Experiment gives Ag0.5Au0.5 (alloy, Fm-3m) a formation enthalpy of -0.95 kcal/mol (solid solution). We ran GGA-PBE on L1₀-ordered AuAg and found that its formation enthalpy is -0.06 eV/atom.
We ran GGA-PBE on neutral antisite Ru on the Ni sublattice (Ru_Ni) in tetragonal RuPd2NiGe2 in P-4m2, no. 115 (relative to the pure elements, supercell of 24 atoms) (remark: doubtful: it includes the strain energy of another functional's geometry) and found that its formation energy E_f is 1.54 eV.
When a substitutional Re impurity at the Mo site (Re_Mo) (site 1 of 3) in monoclinic ordered W0.25Mo0.75S1.25Se0.75 in Cm, no. 8 (on 1 of 6 sublattice sites) is calculated with PBE+D3(BJ), the substitution energy E_sub is 1.72 eV.
When a two-dimensional crystal of 2H-WTe2 (3-layer) is calculated with PBE+rVV10L, the energy of cleavage is 0.35 J/m².
When Si substituting for P in SbPO4 in P21/m (1 in 4) is calculated with vdW-DF2 (remark: doubtful: the moment doesn't fit the electron count, so bands are partly filled on this k-mesh), the calculated largest energy gap near the Fermi level is 3.562 eV and the calculated E_gap (HOMO-LUMO) is 0.000 eV.
We ran PW91 on the (11-20) facet of omega-Ti (6.8 Å slab) and found that its D(E) averaged from about 0.2 eV below to about 0.2 eV above EF is 1.958 states/eV per atom.
When a substitutional Bi impurity at the Te site (Bi_Te) (next to 2 Hg and 2 Zn) in orthorhombic Hg2ZnTe3 in Imm2, no. 44 (x_Bi = 16.7%) is calculated with r²SCAN (remark: doubtful), the calculated E_gap (HOMO-LUMO) is 0.000 eV.
We ran r²SCAN on rhombohedral MnFe2Ge in R-3m, no. 166 and found that its D(E) averaged from about 0.4 eV below to about 0.4 eV above EF is 0.853 states/eV per atom, its spin polarisation in the vicinity of the Fermi level is -27.22 % and its maximum atom-resolved spin moment is 3.264 μB.
We ran GGA-PBE on tetragonal Ru2RhCoAl4 in P4/mmm, no. 123 and found that its D(E) averaged from about 0.4 eV below to about 0.4 eV above EF is 0.471 states/eV per atom, its shear modulus (VRH average) is 114.9 GPa, its isotropic Young's modulus in the Voigt–Reuss–Hill (VRH) scheme is 288.3 GPa, its elastic tensor component C11 is 339.2 GPa, its elastic tensor component C12 is 126.5 GPa and its elastic tensor component C13 is 125.1 GPa.
When a neutral Mo-site vacancy (V_Mo) in trigonal MoSi4C5 in P3m1, no. 156 (relative to the pure elements, supercell of 40 atoms) is calculated with GGA-PBEsol, the formation energy E_f is 2.90 eV.
When the (10-10) facet of trigonal Mg5ZnO6 in P31m, no. 157 (5.0 Å slab) is calculated with GGA-PBE, the surface energy per unit area is 1.36 J/m².
We ran rev-vdW-DF2 on the (1 0 0) facet of tetragonal Zr2Au in I4/mmm, no. 139 (6.6 Å slab) (remark: doubtful: it includes the strain energy of another functional's geometry) and found that its surface energy per unit area is 1.88 J/m².